DFT results

Compound & Space group & System & Method & Result \\
\hline
thortveitite-type Mg2As2O7 & C2/m & +1.6% uniaxial strain along [100], other dimensions held & PBEsol & minimum optical phonon frequency ω$_{min}$ at the Γ point (imaginary modes negative) -82.63 1/cm; average electronic part of the relative permittivity 3.248; polarization-averaged long-wavelength refractive index 1.802 \\
tetragonal HfTiS$_4$ & P-4m2 & - & PET-OMat-S (machine-learned potential) & minimum optical phonon frequency ω$_{min}$ at the Γ point (imaginary modes negative) -106.9 1/cm \\
trigonal In$_3$AlGa$_2$P$_6$ & P31m & - & GFN1-xTB (tight binding) & minimum optical phonon frequency ω$_{min}$ at the Γ point (imaginary modes negative) 54.22 1/cm \\
hcp elemental tantalum & P6$_3$/mmc & - & MACE-MPA-0 (machine-learned potential) & minimum optical phonon frequency ω$_{min}$ at the Γ point (imaginary modes negative) -66.13 1/cm \\
rhombohedral CuZn$_6$O$_7$ & R3m & - & MACE-MPA-0 (machine-learned potential) & minimum optical phonon frequency ω$_{min}$ at the Γ point (imaginary modes negative) 36.09 1/cm \\
hexagonal indium mononitride & - & at 1.5 GPa & PET-MAD-S 1.6 (machine-learned potential) & minimum optical phonon frequency ω$_{min}$ at the Γ point (imaginary modes negative) 86.96 1/cm \\
orthorhombic GaAl$_5$P$_6$ & Pmm2 & - & PBEsol & minimum optical phonon frequency ω$_{min}$ at the Γ point (imaginary modes negative) 80.11 1/cm; average electronic part of the relative permittivity 8.688; polarization-averaged long-wavelength refractive index 2.948 \\
tetragonal MgZn$_2$O$_3$ & I-4m2 & +1.2% biaxial strain in the (001) plane & rigid-ion Morse (force field) & minimum optical phonon frequency ω$_{min}$ at the Γ point (imaginary modes negative) 145.0 1/cm \\
CsNaH2O2 & Pm & - & SevenNet-l3i5+D3(BJ) (machine-learned potential) & minimum optical phonon frequency ω$_{min}$ at the Γ point (imaginary modes negative) -220.4 1/cm \\
wurtzite gallium(III) antimonide & - & +2.4% uniaxial strain along [11-20] & PBE+D3 & minimum optical phonon frequency ω$_{min}$ at the Γ point (imaginary modes negative) 78.29 1/cm \\
cubic Tl$_2$YAuCl$_6$ & Fm-3m & - & PET-MAD-S 1.6 (machine-learned potential) & minimum optical phonon frequency ω$_{min}$ at the Γ point (imaginary modes negative) -69.18 1/cm \\
ZrSi5N8 & R-3m & - & GFN1-xTB (tight binding) & minimum optical phonon frequency ω$_{min}$ at the Γ point (imaginary modes negative) 154.3 1/cm \\
zirconium(I) chloride & - & sheet, +0.8% biaxial strain in its plane & LDA & minimum optical phonon frequency ω$_{min}$ at the Γ point (imaginary modes negative) 83.17 1/cm \\
hexagonal MoSiC$_2$ & P6$_3$mc & -1% biaxial strain in the (0001) plane & PBE & minimum optical phonon frequency ω$_{min}$ at the Γ point (imaginary modes negative) 78.65 1/cm \\
tetragonal SnOS & P4/nmm & - & PBEsol & minimum optical phonon frequency ω$_{min}$ at the Γ point (imaginary modes negative) -69.94 1/cm \\
InAlPAs & R3m & +1% biaxial strain in the (0001) plane & PET-OMat-S (machine-learned potential) & minimum optical phonon frequency ω$_{min}$ at the Γ point (imaginary modes negative) 66.57 1/cm \\
Ru4GeSi & P-6m2 & - & PET-OMat-S (machine-learned potential) & minimum optical phonon frequency ω$_{min}$ at the Γ point (imaginary modes negative) -128.7 1/cm \\
monoclinic TiTaVSi$_6$ & P2 & - & PET-MAD-S 1.6 (machine-learned potential) & minimum optical phonon frequency ω$_{min}$ at the Γ point (imaginary modes negative) 146.7 1/cm \\
hexagonal Rh$_5$Ni & P-6m2 & - & PET-OMat-S (machine-learned potential) & minimum optical phonon frequency ω$_{min}$ at the Γ point (imaginary modes negative) 59.22 1/cm \\
trigonal NbAlN$_2$ & P-3m1 & -1.2% biaxial strain in the (0001) plane & MACE-MPA-0 (machine-learned potential) & minimum optical phonon frequency ω$_{min}$ at the Γ point (imaginary modes negative) 151.6 1/cm \\
tetragonal Hg$_2$ClI & I4mm & +3% uniaxial strain along [110] & r2SCAN+D3(BJ) & minimum optical phonon frequency ω$_{min}$ at the Γ point (imaginary modes negative) 31.01 1/cm \\
hexagonal RbZnCO$_3$F & P-6m2 & - & SevenNet-l3i5 (machine-learned potential) & minimum optical phonon frequency ω$_{min}$ at the Γ point (imaginary modes negative) -315.9 1/cm \\
tetragonal Sr$_2$CaMoO$_6$ & I4/m & - & r2SCAN+D3(BJ) & minimum optical phonon frequency ω$_{min}$ at the Γ point (imaginary modes negative) -77.76 1/cm \\
triclinic SbI$_3$Cl$_8$ & P-1 & +1% uniaxial strain along [100] & r2SCAN+D3(BJ)-ATM & minimum optical phonon frequency ω$_{min}$ at the Γ point (imaginary modes negative) 39.51 1/cm; average electronic part of the relative permittivity 3.996; polarization-averaged long-wavelength refractive index 1.999 \\
Ga2AlSbAs2 & I-4m2 & - & PET-MAD-S 1.6 (machine-learned potential) & minimum optical phonon frequency ω$_{min}$ at the Γ point (imaginary modes negative) 69.53 1/cm \\
SnSi3C4 & P-43m & +1% uniaxial strain along [111], other dimensions held & PET-MAD-S 1.6 (machine-learned potential) & minimum optical phonon frequency ω$_{min}$ at the Γ point (imaginary modes negative) 231.7 1/cm \\
AgIn & P4/mmm & +1% biaxial strain in the (100) plane, other dimensions held & PBEsol & minimum optical phonon frequency ω$_{min}$ at the Γ point (imaginary modes negative) 71.43 1/cm \\
Ga3AlN4 & P3m1 & +2% biaxial strain in the (0001) plane & r2SCAN & minimum optical phonon frequency ω$_{min}$ at the Γ point (imaginary modes negative) 113.0 1/cm \\
wurtzite cadmium(II) selenide & P6$_3$mc & - & PBEsol+D3(BJ) & minimum optical phonon frequency ω$_{min}$ at the Γ point (imaginary modes negative) 29.33 1/cm \\
CaCu5-type SrCu$_5$ & - & -3% biaxial strain in the (0001) plane, other dimensions held & PET-OMAD-S (machine-learned potential) & minimum optical phonon frequency ω$_{min}$ at the Γ point (imaginary modes negative) 78.92 1/cm \\
LiAg5Pb2 & Pm & - & PET-MAD-S 1.6 (machine-learned potential) & minimum optical phonon frequency ω$_{min}$ at the Γ point (imaginary modes negative) 49.02 1/cm \\
wurtzite mercury(II) telluride & - & +1.5% biaxial strain in the (11-20) plane & LDA & minimum optical phonon frequency ω$_{min}$ at the Γ point (imaginary modes negative) 20.04 1/cm \\